Calculated properties

## vapor-phase conversion of WBr5 and Al(C2H5)3 into W(C2H5)Br4 and Al(C2H5)2Br by exchange of ligands
ωB97X-D3(BJ) results
W–C internuclear separation for the new bond in the first-listed product: 2.10 Å
Mayer bond order of the first product's new tungsten–carbon bond: 1.00
q_W (Hirshfeld, product 1): 0.41 e
distance between the newly bonded Al and Br atoms in the second product: 2.27 Å
Mayer bond order between the newly bonded Al and Br atoms in the second product: 1.12
Hirshfeld charge on Al in the second product: 0.54 e